Simulation summary

Crystal	Symmetry	Case	Method	Result	lab value
monoclinic BaGeS2	Pm	-	HSEsol	theoretical lowest direct bandgap 1.562 eV	-
trigonal CsTiO6I	P312	-3% biaxial strain parallel to (0001)	PBEsol	theoretical lowest direct bandgap 2.282 eV	-
RbLiCd3O4	Cm	+1% uniaxial strain along [010]	evGW0@r2SCAN	theoretical lowest direct bandgap 1.978 eV	-
Mg2CdZnO4	P4mm	-3% biaxial strain in the (001) plane	HSE06	theoretical lowest direct bandgap 2.982 eV	-
NaLuSe2	R-3m	-	r2SCAN50	theoretical lowest direct bandgap 6.514 eV	-
cubic Mg3CdS4	P-43m	-	HLE17	theoretical lowest direct bandgap 3.758 eV	-
AuAsO4	C2/c	-	r2SCAN	theoretical lowest direct bandgap 2.358 eV	-
orthorhombic Al2PBi	Pmc2_1	-	r2SCAN	theoretical lowest direct bandgap 0.722 eV	-
Li4BaP2	R-3m	on the lattice of Li4BaAs2	GW (G₀W₀@PBEsol)	theoretical lowest direct bandgap 2.025 eV	-
Ruddlesden-Popper Sr2TiO4	I4/mmm	-	DSH	theoretical lowest direct bandgap 4.939 eV	-
monoclinic BaTa2O6 (barium metatantalate)	C2/m	-	HSE06	theoretical lowest direct bandgap 5.731 eV	BaTa2O6 (tetragonal, P4/mbm): band gap 3.8 eV
rhombohedral CdB2PbO6	R-3	-	revPBE0	theoretical lowest direct bandgap 4.247 eV; VRH shear modulus G 50.98 GPa; modulus of elasticity (Hill average) 134.8 GPa; second-order elastic constant C11 247.0 GPa; second-order elastic constant C12 110.0 GPa; second-order elastic constant C13 84.32 GPa	-